Task: estimate the rev-vdW-DF2 result for CsRhSe₂(11-20) in P-3m1 (11.6 Å thick film).
Answer: calculated bandgap energy 0.33 eV

Task: estimate the DFT-HSE06 result for Au₂BiNaRb₃Sb in Pm.
Answer: V/N 36.4 Å3/atom

Task: estimate the DFT-HSE06 result for ordered Hf₀.₅Zr₁.₅N(010) in Amm2 (3.8 Å thick film) (remark: doubtful: it includes the strain energy of another functional's geometry).
Answer: surface formation energy 2.21 J m⁻²

Q: What does optB88-vdW give for a V_Si[0] center in ordered Ni₂Ge₀.₅Si₀.₅ in P4mm (cell size N_atoms = 24)?
A: The mean density of states in a window of roughly ±0.4 eV centred on E_F is 0.581 states/eV per atom.